Calculated properties

O_i near the a-HfO$_2$/a-In$_3$GaZn$_2$O$_8$ interface, a-HfO$_2$ side, 2.8 Å from interface 1, nearest neighbors 3 Hf and 1 O (q = +2), 3 Hf (q = -2) by HSE06 (remark: one site in one model; a metastable level; the glass itself may hold the carrier; includes a wider rearrangement of the stack; the defect moves or rebonds away from this site; this method missed its lab check) => transition level above valence band of amorphous In3GaZn2O8 (-1/-2) 0.90 eV, transition level below conduction band of amorphous In3GaZn2O8 (-1/-2) 1.37 eV, transition level above valence band of amorphous HfO2 (-1/-2) 1.34 eV, transition level below conduction band of amorphous HfO2 (-1/-2) 4.21 eV
missing O atom near the interface of amorphous Al$_2$O$_3$ with amorphous In$_3$GaZn$_2$O$_8$, z = 0.4 Å into a-Al$_2$O$_3$ (z = 0 at interface 2), bonding neighbors: 2 Al, 2 Zn by r²SCAN (remark: one site in one model; one charge is only metastable; the same calculation in HSE06 missed its lab check) => transition level above valence band of amorphous In3GaZn2O8 (+1/0) 1.32 eV